Calculated properties

DFT (r2SCAN) gives lithium at an interstitial site (Liᵢ) in Ga₁₂Pt₇Sr₂ in No. 174 a voltage on addition of one Li atom of -0.02 V, a relaxation volume of one Li interstitial of 17.6 Å^3 and a Li-induced change in net cell magnetic moment (one atom added) of 0.00 μB.